Simulation summary

SrLaCu2AmO6 (I4mm); r2SCAN shifted to the HSE06 gap; theoretical onset–gap separation (E_onset − E_gap) 0.19 eV; direct absorption onset at α = 10 μm⁻¹ 2.76 eV; linear absorption coefficient (direct transitions, 589 nm) 0.00 per μm; theoretical maximum power conversion efficiency of a 0.5 μm thick solar cell from direct absorption 12.0 %
BaLaBiCuO5 (#99); r2SCAN shifted to the HSE06 gap; theoretical onset–gap separation (E_onset − E_gap) 0.17 eV; direct absorption onset at α = 10 μm⁻¹ 1.79 eV; linear absorption coefficient (direct transitions, 589 nm) 12 per μm; theoretical maximum power conversion efficiency of a 0.5 μm thick solar cell from direct absorption 28.0 %
sodium molybdenum bromide (Na6MoBr12) (#148); r2SCAN+rVV10 shifted to the HSE06 gap; theoretical onset–gap separation (E_onset − E_gap) 0.08 eV; direct absorption onset at α = 10 μm⁻¹ 1.46 eV; linear absorption coefficient (direct transitions, 589 nm) 30 per μm; theoretical maximum power conversion efficiency of a 0.5 μm thick solar cell from direct absorption 30.3 %
yttrium silver bismuth selenide (YAg2BiSe4) (#10); r2SCAN shifted to the HSE06 gap; theoretical onset–gap separation (E_onset − E_gap) 0.89 eV; direct absorption onset at α = 10 μm⁻¹ 2.29 eV; linear absorption coefficient (direct transitions, 589 nm) 3.6 per μm; theoretical maximum power conversion efficiency of a 0.5 μm thick solar cell from direct absorption 11.6 %